Computed values

[r2SCAN] VPd8Al2 in C2/m: net magnetization = 0.00 Bohr magnetons per atom
[r2SCAN] Mn12Y2As7 in P-6, #174: net magnetization = 0.00 Bohr magnetons per atom
[r2SCAN+U] NiFe2Ti3P6O24 in P1, #1: net magnetization = 0.17 Bohr magnetons per atom
[r2SCAN] MnNi2Si in P4/mmm, #123: net magnetization = 0.00 Bohr magnetons per atom
[r2SCAN+rVV10] UFeBa2S5 in Cmc2_1, #36: net magnetization = 0.00 Bohr magnetons per atom
[r2SCAN+U] CuSbBO5 in C2/c: net magnetization = 0.00 Bohr magnetons per atom
[r2SCAN] EuOHI in C2/m, #12: net magnetization = 1.75 Bohr magnetons per atom
[r2SCAN] Rh3Co3Nb2 in Pmmm, #47: net magnetization = 0.42 Bohr magnetons per atom
[r2SCAN+U] atacamite (copper oxychloride): net magnetization = 0.06 Bohr magnetons per atom
[r2SCAN] Bi3Ga3La10 in P-62m, #189: net magnetization = 0.00 Bohr magnetons per atom
[r2SCAN] Fe2NbB4 in Immm, #71: net magnetization = 0.00 Bohr magnetons per atom
[r2SCAN] Np2ScK3O9 in P-3m1, #164: net magnetization = 0.00 Bohr magnetons per atom
[r2SCAN] Ga5Rh6Cr in Cmmm, #65: net magnetization = 0.00 Bohr magnetons per atom
[r2SCAN] Rh2Sc3La2 in C2/m, #12: net magnetization = 0.05 Bohr magnetons per atom
[r2SCAN] FeSc2C2 in C2/m, #12: net magnetization = 0.00 Bohr magnetons per atom
[r2SCAN+rVV10] RaCe2Te3 in P-3m1: net magnetization = 0.44 Bohr magnetons per atom